First-principles data

[PBEsol] CaOBr (space group C2/m), sheet, 1 layer: electron affinity (EA) = 4.40 eV
[r²SCAN] Ti2As (titanium arsenide) (space group Pnma, orthorhombic), Ga_As defect, 1 in 8: unit-cell parameter a = 6.639 Å, b lattice parameter = 3.534 Å, c-axis lattice parameter = 8.192 Å, ⟨d_NN⟩ (dopant site, 9-fold coordination) = 2.670 Å, volumetric strain based on volume per atom = 0.530 %
[r²SCAN] Mo1 Nb1 S2 Se2, As_S defect (next to 1 Mo and 2 Nb) in a sheet, 1 in 12: unit-cell parameter a = 3.346 Å, b lattice parameter = 5.812 Å, thickness d from the bottommost to the topmost atom = 3.457 Å, ⟨d_NN⟩ (dopant site, 3-fold coordination) = 2.557 Å, relative change in area per atom = 0.037 %
[PBEsol] Al6 Cd4 O12 S1 (space group I-43m, cubic), neutral Cd_Al defect, 46-atom cell, from the pure elements: defect formation energy = 7.96 eV
[rVV10] NbPtS4 (niobium platinum sulfide) (space group P2/m, monoclinic) (remark: doubtful: the cell and its end members may not have kept one structure): mixing energy relative to PtS2 and NbS2 in the P-3m1 structure = 125.4 meV/atom
[HSE03] intermetallic Hf4ZnGa(101) surface (space group P4/mcc, tetragonal), 6.1 Å film: average DOS within approximately ±0.2 eV of the Fermi level = 0.794 states/eV per atom
[AM05] intermetallic Pt3AgZn2 (space group P4/mmm, tetragonal), neutral Ag_Pt defect (next to 4 Pt and 8 Zn), 24-atom cell, from the pure elements (remark: doubtful: it includes the strain energy of another functional's geometry): defect formation energy = 0.72 eV
[HISS] intermetallic SrZn3 (space group Pmmn, orthorhombic): average DOS within approximately ±0.2 eV of the Fermi level = 0.327 states/eV per atom
[PBEsol+DMFT] BaNbP2O8 (space group P-3m1): highest long-lived on-site d-electron moment in the paramagnetic (PM) phase = 0.883 Bohr magnetons, largest instantaneous d-electron local moment = 1.485 Bohr magnetons
[vdW-DF-C09] Ca1 Cl1 O1 (space group C2/m, monoclinic), two-dimensional crystal, 1 layer: reciprocal of the direction-averaged inverse hole effective mass = 1.701 mₑ
[PBEsol+DMFT] intermetallic NbMnCoGa(110) surface (space group F-43m, cubic), 4.2 Å film: highest long-lived on-site d-electron moment in the paramagnetic (PM) phase = 2.000 Bohr magnetons, largest instantaneous d-electron local moment = 2.679 Bohr magnetons, effective mass enhancement = 3.271
[r²SCAN] ordered Rb0.5Li0.5Cl(100) surface (space group Cmcm, orthorhombic), 8.2 Å film: calculated band-gap energy = 5.37 eV
[HSE06] ilmenite-type ZnGeO3 (space group R-3), Pb substituting for Zn, 1 in 8: calculated largest gap near E_F = 2.637 eV, calculated energy gap between occupied and unoccupied states = 2.637 eV
[PET-OMat-S (machine-learned potential)] intermetallic WMo2Ru3 (space group P-6m2, hexagonal): incompressibility = 260 GPa
[r²SCAN] F1 N2 Sr2(010) surface (space group C2/c, monoclinic), 6.3 Å film: E_vac − E_F = 2.18 eV
[PBEsol] ordered Mg0.5Zn1.5Ga (space group Immm, orthorhombic), In_Mg defect, 1 in 6: average DOS within approximately ±0.4 eV of the Fermi level = 0.296 states/eV per atom
[HSE06] BaI4 (space group P-1), (100) surface, 11.5 Å film: calculated lowest direct bandgap = 2.205 eV
[HISS] Pd8Te (palladium telluride), film with its surfaces parallel to the (110) planes, about 12 Å thick, with Pt for the outermost Pd (remark: doubtful: this k-mesh is coarse for a metal): E_vac − E_F = 5.73 eV
[r²SCAN] TmPt3 (space group Pm-3m), (111) surface, 4.7 Å film: total magnetic moment per atom = 0.57 μB per atom
[r²SCAN] epsilon-tricobalt nitride, H_N defect, 1 in 6: average DOS within approximately ±0.4 eV of the Fermi level = 0.989 states/eV per atom, spin polarisation near the Fermi level = -67.90 %, net spin magnetic moment per cell = 25.7 Bohr magnetons, max. atomic spin moment m_s = 1.802 Bohr magnetons
[r²SCAN] Y3SnC (yttrium tin carbide) (space group Pm-3m, cubic), In_Sn defect, 1 in 8: ΔE_sub = 0.28 eV
[HSE06] intermetallic ScTiAg4(101) surface (space group P4/mmm, tetragonal), 12.8 Å film: average DOS within approximately ±0.2 eV of the Fermi level = 0.307 states/eV per atom, spin polarisation near the Fermi level = -2.10 %, max. atomic spin moment m_s = 1.514 Bohr magnetons
[PBEsol] intermetallic Mn2PtNi5 (space group Pbam, orthorhombic), neutral V_Pt defect, 32-atom cell, from the pure elements: defect formation energy = 2.63 eV
[r²SCAN] HfNiGe (hafnium nickel germanide) (space group Pnma, orthorhombic), (010) surface plane, 3.8 Å film: average DOS within approximately ±0.2 eV of the Fermi level = 0.479 states/eV per atom